Simulation summary

fragmentation of adsorbed SiH$_{2}$I$_{2}$ into adsorbed SiHI$_{2}$ and one hydrogen adatom on the Si-terminated (112) face of tetragonal MoSi$_{2}$ with silicon predeposited at an areal density of 16.9 atoms/nm², 1.24 nm² cell by r2SCAN+rVV10//rev-vdW-DF2 (remark: the same calculation in rev-vdW-DF2 missed its lab check on clean surfaces' barriers; the layer has a lower arrangement that the search missed; the surface itself rearranges; counts from the reactant's rearranged layer; a lower path, on which other bonds change too, may exist) => TS energy vs. gas-phase reactant -0.31 eV
gas-phase abstraction reaction of NbCl$_{5}$ with CH$_{3}$ to give NbCl$_{4}$ and CH$_{3}$Cl by ωB97M-V//ωB97X-D3(BJ) => ratio of the Eckart tunneling-corrected to the uncorrected rate constant for the highest TS at 100 °C 1.2, ratio of the Eckart tunneling-corrected to the uncorrected rate constant for the highest TS at 200 °C 1.1, ratio of the Eckart tunneling-corrected to the uncorrected rate constant for the highest TS at 300 °C 1.1, ratio of the Eckart tunneling-corrected to the uncorrected rate constant for the highest TS at 400 °C 1.1